{"formula": "potassium lithium chromium chloride (K₂LiCrCl₆)", "sg": "P3̄m1", "xc": "r²SCAN+U+rVV10", "E_f [eV per atom]": -1.91}
{"formula": "C₇H₇NO₆Sr", "sg": "P1̄", "xc": "r²SCAN+rVV10", "E_f [eV per atom]": -0.90}
{"formula": "KSeF₅", "sg": "Pnma", "xc": "r2SCAN", "E_f [eV per atom]": -2.25}
{"formula": "Rb2K4AuO", "sg": "P1", "xc": "r2SCAN", "E_f [eV per atom]": -0.50}
{"formula": "lutetium nickel boride (Lu₃Ni₇B₂)", "sg": "P6₃/mmc", "xc": "r2SCAN", "E_f [eV per atom]": -0.54}
{"formula": "silver indium neptunium sulfide (AgInNpS₄)", "sg": "Imma", "xc": "r2SCAN", "E_f [eV per atom]": -1.10}
{"formula": "Y-Ag-Al compound Y₆Ag₅Al", "sg": "Cmmm", "xc": "r2SCAN", "E_f [eV per atom]": -0.35}
{"formula": "Li₂Fe₅(PO₄)₄", "sg": "P1̄", "xc": "r²SCAN+U", "E_f [eV per atom]": -2.23}
{"formula": "rubidium actinium palladium oxide (RbAcPd₆O₈)", "sg": "Pm3̄", "xc": "r2SCAN", "E_f [eV per atom]": -1.12}
{"formula": "Sc-Zn-In compound Sc₄Zn₃In", "sg": "R3̄m", "xc": "r2SCAN", "E_f [eV per atom]": -0.44}
{"formula": "Hf4Co2Al5", "sg": "P2/m", "xc": "r2SCAN", "E_f [eV per atom]": -0.41}
{"formula": "Dy-Rh-Zn compound DyRh₂Zn₂₀", "sg": "Fd3̄m", "xc": "r2SCAN", "E_f [eV per atom]": -0.27}